Computed values

## gaseous SnFI2, name: fluorodiiodotin
binary-encounter-Bethe (BEB) theory on Hartree-Fock orbitals with an ωB97M-V threshold results
remark: not checked against measurements
σ_ion (total, electron impact, 70 eV): 14.0 Å²
σ_ion (total, electron impact, 100 eV): 13.0 Å²
σ_ion (total, electron impact, 200 eV): 9.71 Å²
σ_ion (total, electron impact, 500 eV): 5.48 Å²
σ_ion (total, electron impact, 1000 eV): 3.27 Å²

## gaseous SiMeEt, name: ethyl(methyl)silicon
binary-encounter-Bethe (BEB) theory on Hartree-Fock orbitals with an ωB97M-V threshold results
remark: not checked against measurements
σ_ion (total, electron impact, 70 eV): 12.4 Å²
σ_ion (total, electron impact, 100 eV): 11.8 Å²
σ_ion (total, electron impact, 200 eV): 8.98 Å²
σ_ion (total, electron impact, 500 eV): 5.11 Å²
σ_ion (total, electron impact, 1000 eV): 3.06 Å²